DFT results

Q: What does r2SCAN+rVV10 give for Mg3Rh2Sb4 [P-3m1]?
A: The ΔHf is -0.45 eV per atom.

Q: What does r2SCAN+rVV10 give for AlGe2N3 [#29]?
A: The ΔHf is -0.61 eV per atom.

Task: estimate the r2SCAN result for the Fe-Ru compound FeRu [#194].
Answer: ΔHf 0.20 eV per atom

Q: What does r2SCAN+rVV10 give for BiPtAlSe4 [P-1]?
A: The ΔHf is -0.50 eV per atom.

Q: What does r2SCAN give for the Mg-Hf-Mo compound MgHf3Mo [#129]?
A: The ΔHf is 0.03 eV per atom.

Q: What does r2SCAN+rVV10 give for CdAl2GeAs4 [I-4]?
A: The ΔHf is -0.34 eV per atom.

Task: estimate the r2SCAN+U result for Ba12Fe14O33 [I-4].
Answer: ΔHf -2.28 eV per atom

Q: What does r2SCAN+U give for CaY2NiO5 [Pnma]?
A: The ΔHf is -3.11 eV per atom.

Task: estimate the r2SCAN result for the indium ruthenium oxide InRuO4 [#14].
Answer: ΔHf -1.35 eV per atom

Q: What does r2SCAN give for Y2CuHfO6 [P4/mmm]?
A: The ΔHf is -2.94 eV per atom.

Task: estimate the r2SCAN result for the calcium yttrium silver oxide CaY2Ag2O5 [#11].
Answer: ΔHf -2.62 eV per atom

Task: estimate the r2SCAN result for Nb2V5MnSiB4 [#44].
Answer: ΔHf -0.55 eV per atom